Calculated properties

BaZn2O3 (Immm), In substituting for Zn, 10% In | DFT (r2SCAN) | lattice constant a 3.547 Å | unit-cell edge length b 4.340 Å | unit-cell parameter c 10.67 Å | average distance from the impurity site to the 5 nearest atoms 2.156 Å | per-atom volume change ΔV/V0 3.128 %
InGaS2 (C2/c), (001) surface, 11.9 Å film | MGGAC | ionization energy 5.20 eV
CuAg₂Au₅ (I4/mmm) | DFT (r2SCAN) (remark: doubtful) | density of states within about 0.2 eV of the Fermi energy 0.231 states/eV per atom
ordered CuAlSe₀.₅Te₁.₅ (C2) | hybrid DFT (HSE06) (remark: doubtful: it includes the strain energy of another functional's geometry) | formation energy -0.58 eV/atom
ordered Sn₀.₂₅Ge₀.₅Si₀.₂₅Te₀.₅S₁.₅ (P1) | SCAN+rVV10 (remark: doubtful: it includes the strain energy of another functional's geometry) | formation energy -0.37 eV/atom
Cu₄PtCo(10-10) slab (P-3m1), 13.5 Å film | r²SCAN+rVV10 (remark: doubtful: it includes the strain energy of another functional's geometry) | surface formation energy 2.01 J/m²
LaLuO₂(11-20) slab (R-3m), 6.7 Å film | r²SCAN+D4 | density of states within about 0.2 eV of the Fermi energy 0.470 states/eV per atom
Na₂H₆PtO₆ (P-3), nanosheet, 2 layers | vdW-DF-cx | conduction band minimum below the vacuum level 2.01 eV
NbTi(001) slab (P4/nmm), 12.8 Å film | DFT (r2SCAN) | electron work function 3.34 eV
Al₅Ni₂Co₂Rh(110) slab (P4/mmm), 6.1 Å film | DFT-PBEsol | surface formation energy 2.10 J/m²
ordered Mg₀.₂Zn₀.₈S₀.₈Se₀.₂(100) slab (Imm2), 3.9 Å film | DFT-PBEsol | surface formation energy 0.42 J/m²
Ga₆Rh₄Y (P-6m2) | rev-vdW-DF2 | density of states within about 0.4 eV of the Fermi energy 0.407 states/eV per atom